Simulation summary

Compound & Space group & Case & Functional & Remark & C$_Q$(⁶⁹Ga) [MHz] \\
\hline
wurtzite GaN & P63mc & interstitial Ti, charge +2, spin 1, about C3v symmetry, nucleus: Ga with 4 N at 1.90 to 2.03 Å and 1 Ti at 2.65 Å, 2.65 Å from the atom with the most spin, mean of 3 alike & r2SCAN on HSE06 geometries & the sign means little, as η is near 1 & 27.7 \\